DFT results

compound  space group  method  ΔE_f per O atom (RPA) [eV]
tetragonal Ba3Hf2O7  I4/mmm, #139  derived from the RPA on formation and cohesion (on r2SCAN's orbitals)  -6.07
delafossite AgInO2  R-3m, #166  derived from the RPA on formation and cohesion (on r2SCAN's orbitals)  -2.49
wollastonite (CaSiO3)  P-1  derived from the RPA on formation and cohesion (on r2SCAN's orbitals)  -5.53
rock-salt SrO  Fm-3m, #225  derived from the RPA on formation and cohesion (on r2SCAN's orbitals)  -6.07